Pd3Be [#63] / PBEsol + Boltzmann transport (remark: the same calculation in r2SCAN missed its lab check) / a-axis phonon-limited resistivity at 673 K 10.0 μΩ·cm / ρph along the b axis at 673 K 18.1 μΩ·cm / phonon-limited electrical resistivity along c at 673 K 23.1 μΩ·cm / direction-averaged phonon-limited resistivity at 673 K 15.1 μΩ·cm